Computed values

* GaAl₄Sb₅ in #44, -0.75% isotropic strain within the (010) plane: PBEsol unit-cell parameter a 4.327 Å, lattice constant b 21.88 Å, lattice constant c 6.104 Å, D_calc 4.519 g/cc, mean NN distance 2.652 Å, d_min(Al–first shell) 2.656 Å
* TaWMoN₃ in #174: PBEsol unit-cell parameter a 5.128 Å, lattice constant c 2.866 Å, D_calc 12.79 g/cc, mean NN distance 2.055 Å
* ZrTaCSi in #160: LAK computed bandgap 0.0 eV
* TiSn₃O₈ in #71: HSEsol computed direct band gap 3.321 eV
* In3Al4P5As2 in Cm, +3.6% shear strain between [001] and [010]: PBE mean NN distance 2.440 Å, d_min(Al–first shell) 2.384 Å, maximum first-shell Al–neighbour separation r_max 2.480 Å
* TaNb₂HfC₃ in #160: PBE near-Fermi-level density of states (DOS, window half-width ≈ 0.2 eV) 0.457 states/eV per atom
* PdAuSn4Sb4 in C222, +1.2% uniaxial strain along [010]: MACE-MPA-0 (machine-learned potential) E_strained − E_unstrained 0.553 meV per atom, uniaxial stress (+ tensile, − compressive) 0.557 GPa
* alpha-Na₂MoO₄, +2% biaxial strain parallel to (001), zero out-of-plane strain: HSE06@PBE computed direct band gap 6.312 eV; vs measured: unstrained Na2MoO4 (Fd-3m): optical gap 4.57 eV (absorption edge from [F(R)hv]^2 plot, UV-Vis diffuse reflectance)
* CaMgTe2Se8 in I-4: PBEsol D_calc 5.147 g/cc, mean NN distance 2.699 Å, unit-cell parameter a 6.296 Å, lattice constant c 15.48 Å, average distance from the Te site to its 4 nearest neighbors 2.705 Å
* VWSe₄ in #187, with the lattice vectors of TaWSe₄: PBE+D3(BJ) near-Fermi-level density of states (DOS, window half-width ≈ 0.2 eV) 0.254 states/eV per atom, spin polarization near the Fermi level -45.36 %, maximum local spin moment 0.887 Bohr magnetons
* VBrCl in #8: MACE-MPA-0+D3(BJ) (machine-learned potential) (remark: doubtful) heat of formation -1.2 eV per atom
* Ga₂B₃N₃As₂ in #8, 4 GPa: PBE maximum first-shell B–neighbour separation r_max 1.672 Å, relative volume variation -2.439 %
* Cu₃BiP₂Cl₂ in #42: PBE (remark: doubtful) CBM effective mass 0.81 m_0
* B₆N₅P in #146: PBEsol CBM effective mass 0.41 m_0
* NbZr2O6 in P-3m1: rSCAN near-Fermi-level density of states (DOS, window half-width ≈ 0.2 eV) 0.663 states/eV per atom
* Al6N5P in P3m1: PET-OMat-S (machine-learned potential) Voigt–Reuss–Hill shear modulus 90.35 GPa, VRH Young's modulus 226.6 GPa, C11 263.8 GPa, C12 81.81 GPa, C13 96.10 GPa, C33 311.4 GPa